{"formula": "pristine molybdenum (110) substrate", "case": "surface Mo atom (bonded to 10 Mo, and to N of the adsorbate; 0.1 Å above the adsorbate-free surface's top heavy atom) beside reacted SiMe3(NMe2) (split into C4H12NSi (on Mo) and CH3 (on Mo)), coverage 0.89 per nm²", "xc": "RPBE ΔSCF on r2SCAN+rVV10 geometries", "remark": "its lab check passed, but had no case like this; other products may be lower", "core-level Mo 3d5/2 binding energy (from the Fermi level, calibrated to one measured line) [eV]": 227.77, "core-level Mo 3d5/2 binding-energy shift (relative to the substrate's own line) [eV]": -0.13}
{"formula": "bare (110) face of RuAl", "case": "Mo atom (bonded to 6 F, and to Ru of the surface) of intact adsorbed MoF6, coverage 1.00 per nm²", "xc": "r2SCAN ΔSCF on r2SCAN+rVV10 geometries", "remark": "its lab check passed, but had no case like this; partly dissociated, with a bond stretched by over 18%; its calibration, in a metal, may not carry over; at best metastable, as a reacted form is lower; less sure for a transition metal in a compound", "core-level Mo 3d5/2 binding energy (from the Fermi level, calibrated to one measured line) [eV]": 230.22}
{"formula": "h-BN on monolayer MoS2", "case": "mean line of the regular Mo atoms inside the monolayer MoS2 in a stack", "xc": "PBEsol ΔSCF on HSE06+D3(BJ) geometries", "remark": "one small model of the interface", "core-level Mo 3d5/2 binding energy (from the valence band maximum of monolayer MoS2, calibrated to one measured line) [eV]": 228.47}
{"formula": "pristine platinum (111) substrate", "case": "Mo atom (in Cl2MoO; bonded to O and 2 Cl, and to 3 Pt of the surface) of the adsorbed product of the step MoO2Cl2 → MoOCl2* + O*, coverage 0.94 per nm²", "xc": "PBEsol ΔSCF on r2SCAN+rVV10 geometries", "remark": "its lab check passed, but had no case like this; the program warned about the relaxation's electronic state; its calibration, in a metal, may not carry over; the product may have lower forms; less sure for a transition metal in a compound", "core-level Mo 3d5/2 binding energy (from the Fermi level, calibrated to one measured line) [eV]": 229.39}
{"formula": "(101) surface of α-cristobalite SiO2 with a single-silanol density of 4.9 nm⁻²", "case": "Mo atom (in Cl2MoO; bonded to O and 2 Cl, and to 2 O of the surface) of the adsorbed product of the step O-MoOCl3* + H → O-MoOCl2* + HCl (earlier: MoOCl4 binds at O-H and loses Cl as HCl), coverage 0.61 per nm²", "xc": "PBEsol ΔSCF on r2SCAN+rVV10 geometries", "remark": "its lab check passed, but had no case like this; its calibration, in a metal, may not carry over; the product may have lower forms; about the mean of a spin-split line; functionals disagree widely; less sure for a transition metal in a compound", "core-level Mo 3d5/2 binding energy (from the vacuum level of the adsorbate-free surface, calibrated to one measured line) [eV]": 237.28}
{"formula": "a-HfO2-coated MoS2 monolayer", "case": "mean line of the regular Mo atoms inside the monolayer MoS2 in a stack", "xc": "HSE06 ΔSCF on HSE06+D3(BJ) geometries", "remark": "one small model of the interface", "core-level Mo 3d5/2 binding energy (from the valence band maximum of monolayer MoS2, calibrated to one measured line) [eV]": 228.28}
{"formula": "Ru(0001), with a quarter layer of O in hcp hollows (2×2)", "case": "Mo atom (in Cl4Mo; bonded to 4 Cl, and to 3 Ru of the surface) of reacted MoCl5 (split into Cl4Mo (on Ru) and Cl (on Ru)), coverage 0.99 per nm²", "xc": "r2SCAN ΔSCF on r2SCAN+rVV10 geometries", "remark": "its lab check passed, but had no case like this; its calibration, in a metal, may not carry over; other products may be lower; less sure for a transition metal in a compound", "core-level Mo 3d5/2 binding energy (from the Fermi level, calibrated to one measured line) [eV]": 228.65}
{"formula": "Mo(110)/a-Al2O3/Mo(110) stack with 6.2 extra O atoms per nm²", "case": "mean line of the regular Mo atoms inside the electrode in a stack", "xc": "PBEsol ΔSCF on r2SCAN geometries", "remark": "one small model of the interface; the stack has a lower, rebuilt form", "core-level Mo 3d5/2 binding energy (from the Fermi level, calibrated to one measured line) [eV]": 228.13}
{"formula": "pristine aluminum (111) substrate", "case": "Mo atom (in Cl2MoO2; bonded to 2 Cl and 2 O, and to 3 Al of the surface) of reacted MoO2Cl2 (split into ClMo (on Al), 2 × O (on Al) and Cl (on Al)), coverage 0.91 per nm²", "xc": "RPBE ΔSCF on r2SCAN+rVV10 geometries", "remark": "its lab check passed, but had no case like this; its calibration, in a metal, may not carry over; other products may be lower; less sure for a transition metal in a compound", "core-level Mo 3d5/2 binding energy (from the Fermi level, calibrated to one measured line) [eV]": 227.54}
{"formula": "pristine copper (111) substrate", "case": "Mo atom (bonded to 5 Cl, and to 3 Cu of the surface) of intact adsorbed MoCl5, coverage 1.14 per nm²", "xc": "r2SCAN ΔSCF on r2SCAN+rVV10 geometries", "remark": "its lab check passed, but had no case like this; its calibration, in a metal, may not carry over; about the mean of a spin-split line; may include a change of magnetic state; less sure for a transition metal in a compound", "core-level Mo 3d5/2 binding energy (from the Fermi level, calibrated to one measured line) [eV]": 228.62}
{"formula": "bare Co(0001)", "case": "Mo atom (in F5Mo; bonded to 5 F, and to Co of the surface) of reacted MoF6 (split into F5Mo (on Co) and F (on Co)), coverage 1.19 per nm²", "xc": "RPBE ΔSCF on r2SCAN+rVV10 geometries", "remark": "its lab check passed, but had no case like this; its calibration, in a metal, may not carry over; other products may be lower; about the mean of a spin-split line; less sure for a transition metal in a compound", "core-level Mo 3d5/2 binding energy (from the Fermi level, calibrated to one measured line) [eV]": 229.76}